Calculated properties

HISS gives interstitial-type O defect near the boundary of non-crystalline HfO₂ on non-crystalline In₂O₃ (interface 1, depth 2.5 Å into a-HfO₂, CN(Hf) = 2 and CN(O) = 1 for charge +2, CN(Hf) = 3 for charge -2) (remark: one site in one model; a metastable level in HSE06; the same calculation in HSE06 missed its lab check) a (+1/0) charge transition level above the VBM of amorphous In₂O₃ of 0.95 eV.